First-principles data

Formula  Space group  Theory  Remark  Result
LaInGeS4  P2_1, monoclinic  r2SCAN+rVV10 and r2SCAN  -  hole Frohlich coupling 2.16; hole polaron binding 52 meV; hole polaron mass 1.2 m_e; mean longitudinal polar phonon 23 meV
3R delafossite YCuO2  -  r²SCAN  -  strongest Raman line 372 cm-1; strongest Raman line percent of area 72; strongest Raman line efficiency 83 ×10⁻⁹ per cm per sr; total Raman efficiency 120 ×10⁻⁹ per cm per sr; mean electronic permittivity 4.63
PdVF6  P-1, triclinic  r2SCAN+U  -  nearest neighbours (V–F) 1.83 Å; nearest neighbours (Pd–F) 2.16 Å
CoSbTe  Pmn2_1, orthorhombic  PBEsol + spin-orbit coupling  -  plasma energy 2.3 eV; root mean square Fermi speed 0.35 ×10⁶ m/s; coupling weighted logarithmic mean phonon energy 19 meV; coupling weighted root mean square phonon energy 23 meV; lambda times mean square phonon energy 56 meV²; phonon energy below which half of lambda lies 22 meV
SrZn2F6  P-31m, trigonal  r²SCAN  -  mean phonon frequency (Sr) 135 cm-1; mean phonon frequency (Zn) 193 cm-1; mean phonon frequency (F) 269 cm-1
Ag2HgGeTeS3  Cm, monoclinic  r2SCAN+rVV10 and r2SCAN  -  largest shear thickness coupling k2 7.4 %; largest clamped film e31f 0.59 C/m²; largest harvesting figure 2.4 GPa
NiMn2SnO6  P1, triclinic  r2SCAN+U and HSE06  signs depend on the cell's orientation  piezoelectric strain coefficient (d31) -2.3 pC/N; piezoelectric strain coefficient (d32) 0.7 pC/N; piezoelectric strain coefficient (d33) 1.0 pC/N; piezoelectric strain coefficient (d34) 2.7 pC/N; piezoelectric strain coefficient (d35) 0.0 pC/N; piezoelectric strain coefficient (d36) -0.8 pC/N
Sc6Al2O  Fm-3m, cubic  r²SCAN  -  vibrational free energy (50 K) 39 meV/atom; vibrational free energy (100 K) 37 meV/atom; vibrational free energy (200 K) 23 meV/atom; vibrational free energy (298 K) -1 meV/atom; vibrational free energy (600 K) -117 meV/atom; vibrational free energy (1000 K) -329 meV/atom